First-principles data

Compound & System & Functional & Remark & Segregation energy from a substitutional site in bulk CuAl2 (negative if bound) [eV] \\
\hline
CuAl2 (θ phase) (211) twin boundary with S on Al sites & substituting for Al 2.4 Å from the boundary plane, one solute atom per 0.74 nm² & DFT-r2SCAN & not checked against measurements; the solute relaxes over 1 Å off that site & -0.17 \\
Cl substituting for Al at the coincidence interface of Al-terminated θ-CuAl2(001) with O-terminated α-quartz SiO2(0001) & substituting for Al 0.1 Å from the interface plane, towards the SiO2, one solute atom per 1.08 nm², matched at 3:5 surface cells, rotated by 15°, SiO2 strained by 3.5% and -0.4% & DFT-r2SCAN & not checked against measurements; an idealized interface, with no sites tried inside the SiO2; the partner has distorted; the solute relaxes over 1 Å off that site & -3.03 \\